First-principles data

Crystal & Symmetry & Method & Result \\
\hline
Ga₃Ir₂La₃ & #12 & r²SCAN & minimum Ir–Ga interatomic distance 2.49 angstrom; minimum La–Ir interatomic distance 2.74 angstrom; minimum La–Ga interatomic distance 3.22 angstrom; NN Ga–Ga separation 3.41 angstrom \\
Gd₂RaSi₃O₁₀ & #11 & r²SCAN & minimum Si–O interatomic distance 1.61 angstrom; minimum Gd–O interatomic distance 2.24 angstrom; minimum Ra–O interatomic distance 2.79 angstrom \\
NdKP₄O₁₂ & #4 & r²SCAN & minimum P–O interatomic distance 1.49 angstrom; minimum Nd–O interatomic distance 2.38 angstrom; minimum K–O interatomic distance 2.79 angstrom \\
IrTl₂NaO₆ & #146 & r²SCAN & minimum Ir–O interatomic distance 1.94 angstrom; minimum Tl–O interatomic distance 2.20 angstrom; minimum Na–O interatomic distance 2.26 angstrom \\
V₄C₃As & #194 & r²SCAN & minimum V–C interatomic distance 2.02 angstrom; minimum V–As interatomic distance 2.54 angstrom \\
RbCoCr2O8 & P-1 & r²SCAN+U & minimum Cr–O interatomic distance 1.60 angstrom; minimum Co–O interatomic distance 1.86 angstrom; minimum Rb–O interatomic distance 3.03 angstrom \\
Ga₃In₃CuGe₂ & #189 & r²SCAN & minimum Cu–Ga interatomic distance 2.66 angstrom; minimum Cu–In interatomic distance 2.74 angstrom; minimum Ga–Ge interatomic distance 2.77 angstrom \\
Zn₃Pd₂Sr & #191 & r²SCAN & minimum Pd–Zn interatomic distance 2.62 angstrom; minimum Sr–Pd interatomic distance 3.20 angstrom \\